Computed values

Compound & Case & Functional & Remark & Solute segregation energy at the fracture surface, lowest-energy site of both surfaces, relative to a substitutional site in bulk Mo (negative means attraction to the surface) [eV] \\
\hline
Mn at the Σ3 (110) twist grain boundary in bcc Mo & one solute atom per 0.84 nm² & r²SCAN & not checked against measurements & -0.61 \\